Computed values

DFT (PBEsol) predicts that Nb3Au2 [I4/mmm] has a resistivity times mean free path, ρλ (along c) of 16.21 10⁻¹⁶ Ω m². r2SCAN meta-GGA gives CuAu-type MgIn a resistivity times mean free path, ρλ (along c) of 8.451 10⁻¹⁶ Ω m². EV93 predicts that NbHf2C2N [I4mm] has a resistivity times mean free path, ρλ (along c) of 18.74 10⁻¹⁶ Ω m². DFT (PBEsol) predicts that Ga3Pd2Sr [P6/mmm] has a resistivity times mean free path, ρλ (along c) of 12.20 10⁻¹⁶ Ω m², a Poisson's ratio (Hill average) of 0.310, a longitudinal speed of sound in a polycrystal of 4.420 km/s, a transverse speed of sound in a polycrystal of 2.319 km/s and an elastic Debye temperature of 293.3 K.